First-principles data

AlIrPtTa (R3m); PBEsol (remark: doubtful); energy of formation -0.55 eV per atom
NiPdSn4 (R-3m); PET-OMat-S (machine-learned potential); energy of formation -0.26 eV per atom
CdGa4P4Se (R3m); mBEEF (remark: doubtful: it includes the strain energy of another functional's geometry); energy of formation -0.46 eV per atom
S2Te2VW (P3m1); r2SCAN (remark: doubtful: it includes the strain energy of another functional's geometry); energy of formation -0.55 eV per atom
HfN2Zn (I-42d); PBEsol; energy of formation -1.01 eV per atom
Au2NbV3 (P-1); SevenNet-l3i5 (machine-learned potential); energy of formation -0.07 eV per atom
In2SeBr4 (I4/mmm); PET-OMat-S (machine-learned potential); energy of formation -0.56 eV per atom
RbZn2AlS4 (I-42m); optB88-vdW (remark: doubtful: it includes the strain energy of another functional's geometry); energy of formation -1.07 eV per atom